DFT results

According to r²SCAN, Sc2PdPt in Fm-3m, cubic has an ε′(633 nm) of -5.8 and an imaginary dielectric function ε2(633 nm) of 6.4. At the r²SCAN level, LaAlSi2 in P-3m1, trigonal shows an ε′(633 nm) of 2.1 and an imaginary dielectric function ε2(633 nm) of 17. According to r²SCAN, YIrSn3 in I4mm, tetragonal has an ε′(633 nm) of 0.05 and an imaginary dielectric function ε2(633 nm) of 25. According to r²SCAN, HfZr2TaN4 in P2/m, monoclinic has an ε′(633 nm) of -19 and an imaginary dielectric function ε2(633 nm) of 3.3. At the r²SCAN level, Ba2Mg6PdGa in R-3m, rhombohedral shows an ε′(633 nm) of -6.7 and an imaginary dielectric function ε2(633 nm) of 21. According to r²SCAN, YScRh2 in Fm-3m, cubic has an ε′(633 nm) of -4.1 and an imaginary dielectric function ε2(633 nm) of 10. At the r²SCAN level, Pd6CuSb2 in C2/m shows an ε′(633 nm) of -5.3 and an imaginary dielectric function ε2(633 nm) of 13. At the r2SCAN+rVV10 level, La6Si2AsI3 in C2/m, monoclinic shows an ε′(633 nm) of 4.7 and an imaginary dielectric function ε2(633 nm) of 5.0. According to r²SCAN, Ag5Zn2Al4 in C2/m, monoclinic has an ε′(633 nm) of -11 and an imaginary dielectric function ε2(633 nm) of 29. According to r²SCAN, BaPd6Ga4 in P-6m2, hexagonal has an ε′(633 nm) of -3.4 and an imaginary dielectric function ε2(633 nm) of 17. According to r²SCAN, LaPt5Sn2 in Immm, orthorhombic has an ε′(633 nm) of -4.5 and an imaginary dielectric function ε2(633 nm) of 20. At the r²SCAN level, Mg14ZrCu in Amm2, orthorhombic shows an ε′(633 nm) of -25 and an imaginary dielectric function ε2(633 nm) of 20.